Calculated properties

According to rev-vdW-DF2, RhCl2 adsorbed on the Rh (211) facet has a minimum Rh-Rh bond length between adsorbate and surface of 2.55 angstrom, a shortest interfacial Cl–Rh bond, adsorbate Cl to surface Rh of 2.41 angstrom and a largest Rh-Cl bond length inside the adsorbate of 2.46 angstrom.